Computed values

MnPd6Au [P4/mmm]
functional: r2SCAN
mean atoms-in-molecules (AIM) basin volume for Mn: 10.7 Å³
mean atoms-in-molecules (AIM) basin volume for Pd: 15.6 Å³
mean atoms-in-molecules (AIM) basin volume for Au: 17.3 Å³

Mg₂MnTe₃ [Cc]
functional: HSE06
theoretical lowest direct bandgap: 3.31 eV
theoretical Eg (with SOC): 3.04 eV

KLiI₂Br₆ [P1]
functional: r2SCAN+rVV10
ΔEf: -0.7 eV per atom

ordered BiSb₀.₅As₀.₅ [R-3m]
functional: r2SCAN+rVV10
Bi-site Vzz: -0.06 ×10²¹ V/m²
asymmetry parameter η of the Bi EFG tensor: 0.00
modulus of the bismuth nuclear quadrupole coupling e²Qq/h: 0.592 MHz
max. NQR freq. (Bi): 0.099 MHz
Sb-site Vzz: 2.08 ×10²¹ V/m²
asymmetry parameter η of the Sb EFG tensor: 0.00

LaGa [Pm-3m]
functional: r2SCAN
intraband plasma frequency: 3.72 eV
root-mean-square Fermi velocity: 5.84 ×10⁵ m/s
λ × ρ0: 24.9 ×10⁻¹⁶ Ω m²

KCrP₂O₅S₂ [C2]
functional: r2SCAN
ΔEf: -1.9 eV per atom

BiMnO₄ [Cmcm]
functional: r2SCAN+U
number of 2p electrons per oxygen atom in filled states: 4.9
occupied O 2p band center relative to the valence band maximum: -3.50 eV

YAuS₂ [Pnma]
functional: r2SCAN
atomic volume: 24 Å^3/atom

WPt₆Cu [P4/mmm]
functional: r2SCAN
intensity reflection coefficient at 450 nm: 66 %
intensity reflection coefficient at 550 nm: 70 %
intensity reflection coefficient at 633 nm: 71 %
intensity reflection coefficient at 650 nm: 71 %

Ag₄BrCl₂F [Pmn2₁]
functional: r2SCAN+rVV10
ΔEf: -0.7 eV per atom

BaCu₂ [I4₁/amd]
functional: r2SCAN
mean atoms-in-molecules (AIM) basin volume for Ba: 27.7 Å³
mean atoms-in-molecules (AIM) basin volume for Cu: 22.8 Å³

Y₆CrGe₂S₁₄ [P1]
functional: r2SCAN
mean combined spin moment of each Cr atom and the polarization it induces: 3.98 μB

Ga₃O₃(AsO₄) [R3m]
functional: r2SCAN
average electron effective mass: 0.31 m₀

SrMn(SO₄)₂ [R-3]
functional: r2SCAN+U
Pugh ratio (K/G): 1.86
longitudinal elastic wave velocity (vl): 5.38 km/s
shear wave velocity: 3.01 km/s
average sound velocity: 3.35 km/s
θ_Debye: 434 K
κL,min: 1.2 W/(m K)

MgRh [C2/m]
functional: r2SCAN
mean atoms-in-molecules (AIM) basin volume for Mg: 5.5 Å³
mean atoms-in-molecules (AIM) basin volume for Rh: 24.9 Å³

Ac2O3 [P-3m1]
functional: r2SCAN shifted to the HSE06 gap
ordinary index no at 589 nm (E ⊥ c): 2.04
c-axis refractive index at 589 nm: 2.05